Calculated properties

SrAl$_2$SnO$_6$ in R-3 was studied in DFT-LDA, where its average volume per atom equals 12.9 A^3/atom.
Within DFT (PBEsol), Ti$_2$NbAl$_3$ in Cmmm is found to have an average volume per atom of 15.9 A^3/atom.
Cd3ZnTe4 in Amm2 (+1.5% uniaxial strain along [100]) was studied in PBE0-1/3, where its average volume per atom equals 33.5 A^3/atom.
Na$_2$Li$_4$PSb in Pmm2 was studied in HISS+SOC, where its average volume per atom equals 20.6 A^3/atom.
Within r2SCAN+SOC, HfZrN in Cmmm is found to have an average volume per atom of 15.7 A^3/atom.
Within HSE06 hybrid DFT, HgMg$_2$S$_3$ in Cm is found to have an average volume per atom of 23.8 A^3/atom.
AgHg$_2$InS$_4$ in I-42m ([001] axis strained uniaxially by +1%) was studied in r2SCAN meta-GGA, where its average volume per atom equals 25.4 A^3/atom.
ordered Mg$_{0.75}$Zn$_{0.25}$O in P-6m2 (6 GPa) was studied in WC, where its average volume per atom equals 10.8 A^3/atom.
Within r2SCAN meta-GGA, AlBAs$_2$ in P-4m2 is found to have an average volume per atom of 18.0 A^3/atom.
Within r2SCAN+rVV10, CaMn$_2$O$_8$ in P-3m1 is found to have an average volume per atom of 14.0 A^3/atom.
Within MACE-MPA-0 (machine-learned potential), PtNiSi$_2$ in Pmn2$_1$ is found to have an average volume per atom of 13.8 A^3/atom.
InCdVBr6 in P312 was studied in DFT-LDA, where its average volume per atom equals 28.8 A^3/atom.
Cu$_2$In$_2$Sb in P-3m1 was studied in r2SCAN meta-GGA, where its average volume per atom equals 20.7 A^3/atom.
In3GaS4Te2 in Cm was studied in SevenNet-0 (machine-learned potential), where its average volume per atom equals 30.2 A^3/atom.
LaAu$_3$Cu$_2$ in P6/mmm was studied in DFT (PBEsol), where its average volume per atom equals 18.3 A^3/atom.
Within r2SCAN meta-GGA, CaCuZnAl in R3m is found to have an average volume per atom of 20.0 A^3/atom.